DFT results

zinc blende gallium monophosphide, interstitial Li (Li_i) / r2SCAN / Q_Bader(Li), q = +1 0.86 e